DFT results

Crystal  Space group  Case  Theory  Result
Cs2RbScF6  I4/m  -  r2SCAN  distance to the next valence band 0.00 eV
full-Heusler Co2FeSn  -  -  r2SCAN  reflectance (450 nm) 45 %; reflectance (550 nm) 64 %; reflectance (633 nm) 64 %; reflectance (650 nm) 63 %
BaCCoF2O3  P6_3  -  r2SCAN+U  gap slope with pressure -15.7 meV/GPa; calculated gap slope with log volume 1.00 eV; calculated least direct gap slope with log volume 0.83 eV; log moment slope with log volume 0.02; hydrostatic bulk modulus 63.7 GPa
C6CdN6Pd  Fm-3m  -  r2SCAN  distance to the next valence band 0.00 eV
rubidium barium neptunium sulfide (Rb2BaNpS4)  P2/m  237Np Mössbauer parameters  r2SCAN+rVV10  isomer shift against NpAl2 (Np) -1 mm/s
GeLa2Sb  Cmcm  -  r2SCAN+rVV10  states at Fermi level with spin-orbit coupling 0.50 per eV per atom
C10H14CoN8O2  P-1  -  HSE06  calculated band gap 4.35 eV
barium lanthanum tantalum oxide (Ba2LaTaO6)  Fm-3m  -  r2SCAN  electrons per atom (filled shells, Ta 5d) 2.4; band centre from the valence band top (filled shells, Ta 5d) -3.07 eV; electrons per atom (filled shells, O 2p) 5.0; band centre from the valence band top (filled shells, O 2p) -1.55 eV
Sr2Pd6SiB  R-3m  -  r2SCAN  interband ε2 (0.5 eV) 71; interband ε2 (0.75 eV) 51; interband ε2 (1 eV) 24; interband ε2 (1.25 eV) 16; interband ε2 (1.5 eV) 10; interband ε2 (2 eV) 18
MnO5P  C2/c  -  r2SCAN+U  net moment 0.00 μB/atom
GaIr2Li2SiTi2  P-4m2  -  r2SCAN  interband ε2 (0.5 eV) 7.6; interband ε2 (0.75 eV) 2.3; interband ε2 (1 eV) 1.0; interband ε2 (1.25 eV) 0.69; interband ε2 (1.5 eV) 0.73; interband ε2 (2 eV) 13
intermetallic WCoPt2  I4/mmm  -  r2SCAN  resistivity times mean free path along worst axis 18.2 ×10⁻¹⁶ Ω m²